DFT results

CdZnSi2As4 [I-4, No. 82], Ag substituting for Cd (Ag_Cd) by r2SCAN, against HSE06's band edges → defect's acceptor level, above the valence-band top 0.37 eV, defect's deepest level, from the nearer band edge 0.37 eV
Hf2CuN [Cmcm] by r2SCAN meta-GGA → net moment 0.00 μB per atom
La2O(CN2)2 [C2/c] by r2SCAN+rVV10 → net moment 0.00 μB per atom
scheelite-type ScVO4 [I4_1/a, No. 88] by r2SCAN+rVV10 → energy of formation -3.17 eV per atom
PtSi15C16 [I-42m, No. 121], spin polarization neglected by r2SCAN meta-GGA → energy of formation -0.14 eV per atom
Sr8Al12PoO24Se [P-43m, No. 215] by HSE06 hybrid DFT → energy of formation -3.08 eV per atom
La5Au3 [P63/mcm] by r2SCAN meta-GGA → volume 30.1 Å³ per atom
La2Ni4ZnSi3 [P4mm], (001) surface, slab: large by r2SCAN meta-GGA → adsorption energy of H by r2SCAN -0.28 eV, adsorption energy of S by r2SCAN -3.362 eV, adsorption energy of H less that of S by r2SCAN 3.08 eV
Cu2CdGeSeS3 [Cm] by HSE06 hybrid DFT → net moment 0.00 μB per atom
GeSb3Te6 [P2_1/m, No. 11] by r2SCAN+rVV10 → density 6.10 g/cm³, energy above competing phases 65 meV/atom, cohesive energy 2.80 eV/atom, states at Fermi level 0.34 per eV per atom
MnNiP2 [Pmc2_1, No. 26] by r2SCAN meta-GGA → net moment 0.00 μB per atom
Sc5SiS4 [I4/m, No. 87] by GGA-PBEsol → energy of formation -1.78 eV per atom
β-CsBiS2 by r2SCAN+rVV10 → energy of formation -0.90 eV per atom
Co5Ni2 [C2/m, No. 12] by r2SCAN meta-GGA → net moment 1.51 μB per atom
BaAg2Te2 [Pnma, No. 62], neutral Ag monovacancy (V_Ag) by r2SCAN+rVV10 → change of the net moment by a vacancy 0.00 μB
BaZnAsF [P4/nmm, No. 129] by HSE06 hybrid DFT → computed least direct gap 1.02 eV, density 5.69 g/cm³, energy above competing phases -19 meV/atom
TaRu [P4/mmm, No. 123] by r2SCAN meta-GGA → density 14.89 g/cm³, energy above competing phases 76 meV/atom, cohesive energy 7.48 eV/atom, states at Fermi level 0.92 per eV per atom [expt.: density = 14.83 g/cm³ (L1_0)]
Ca16PdSi7O32 [Cm, No. 8] by r2SCAN meta-GGA → volume 13.9 Å³ per atom
ScAlN2 [P6_3mc, No. 186] by r2SCAN+rVV10 → energy of formation -1.75 eV per atom
CuMg8Al15O32 [R-3m, No. 166] by PBE0 → energy of formation -2.99 eV per atom
MnAsSe3 [C2/m, No. 12] by r2SCAN+rVV10 → energy of formation -0.39 eV per atom
Co6GeB2 [Immm, No. 71] by r2SCAN meta-GGA → volume 9.6 Å³ per atom
Ti5VRh6 [Immm, No. 71] by r2SCAN meta-GGA → energy of formation -0.78 eV per atom
W2Si [Fddd, No. 70] by GGA-PBEsol → bulk modulus 297 GPa